V12As3P in Fm-3 / SevenNet-0 (machine-learned potential) / speed of sound (shear waves, polycrystal) 2.323 km s⁻¹ / θD^el 330.4 K
Ni4CuTi in R3m / DFT-r2SCAN / speed of sound (shear waves, polycrystal) 3.379 km s⁻¹ / θD^el 496.2 K
Zn6Cd2SeSTe6 in Cm / Stillinger-Weber (force field) / speed of sound (shear waves, polycrystal) 2.062 km s⁻¹ / θD^el 226.6 K
Cd6Zn4Se2TeS7 in Pm / MACE-MPA-0 (machine-learned potential) / speed of sound (shear waves, polycrystal) 1.853 km s⁻¹ / θD^el 211.0 K
La2AlGa in Cmcm / DFT-r2SCAN / speed of sound (shear waves, polycrystal) 2.473 km s⁻¹ / θD^el 276.2 K
V4CoRu3 in Im-3m / PET-OMat-S (machine-learned potential) / speed of sound (shear waves, polycrystal) 2.872 km s⁻¹ / θD^el 405.9 K
Fr3RbCu3Ag in Fmmm / DFT-PBEsol / speed of sound (shear waves, polycrystal) 1.051 km s⁻¹ / θD^el 104.2 K
Al4Ru6MoCr in Amm2 / MACE-MPA-0 (machine-learned potential) / speed of sound (shear waves, polycrystal) 3.849 km s⁻¹ / θD^el 531.8 K
GaAl5Ti8 in Immm / SevenNet-0 (machine-learned potential) / speed of sound (shear waves, polycrystal) 2.962 km s⁻¹ / θD^el 388.7 K
GaInMg4Rh6 in I4/mmm / PET-MAD-S 1.6 (machine-learned potential) / speed of sound (shear waves, polycrystal) 3.024 km s⁻¹ / θD^el 407.3 K
WMo3Nb12 in I4/mmm / SevenNet-l3i5 (machine-learned potential) / speed of sound (shear waves, polycrystal) 1.628 km s⁻¹ / θD^el 211.4 K
Nb2TaSi2Ge4 in P1 / DFT-r2SCAN / speed of sound (shear waves, polycrystal) 3.895 km s⁻¹ / θD^el 512.4 K
Ni5Pt3 in P4/mmm / DFT-PBEsol / speed of sound (shear waves, polycrystal) 2.642 km s⁻¹ / θD^el 381.5 K
GaFe4W2V in Pmmm / PET-OMat-S (machine-learned potential) / speed of sound (shear waves, polycrystal) 2.195 km s⁻¹ / θD^el 314.7 K
Mg2AlGa3O8 in R-3m / SevenNet-l3i5 (machine-learned potential) / speed of sound (shear waves, polycrystal) 4.028 km s⁻¹ / θD^el 611.3 K
Ga4Co5Ge in P4/mmm / DFT-PBEsol / speed of sound (shear waves, polycrystal) 2.604 km s⁻¹ / θD^el 385.7 K
Cd6TeS4Se in Cm / Stillinger-Weber (force field) / speed of sound (shear waves, polycrystal) 2.558 km s⁻¹ / θD^el 282.8 K
Co4La2SiGeN2 in Amm2 / MACE-MPA-0 (machine-learned potential) / speed of sound (shear waves, polycrystal) 2.822 km s⁻¹ / θD^el 389.4 K
NbTaScLuO8 in P2 / SevenNet-0 (machine-learned potential) / speed of sound (shear waves, polycrystal) 2.846 km s⁻¹ / θD^el 410.9 K
Zr4Ta2Si3C2 in C2 / DFT-PBEsol / speed of sound (shear waves, polycrystal) 2.519 km s⁻¹ / θD^el 330.2 K
Ba4SiGe7 in R3 / PET-OMAD-S (machine-learned potential) / speed of sound (shear waves, polycrystal) 2.325 km s⁻¹ / θD^el 256.0 K
RbAu2AsS4 in I222 / GAM / speed of sound (shear waves, polycrystal) 1.119 km s⁻¹ / θD^el 121.0 K
PdCu3Au in Cm / PET-OMAD-S (machine-learned potential) / speed of sound (shear waves, polycrystal) 1.833 km s⁻¹ / θD^el 260.7 K
Mn2HfO3 in P-62c / PET-OMat-S (machine-learned potential) / speed of sound (shear waves, polycrystal) 2.705 km s⁻¹ / θD^el 388.9 K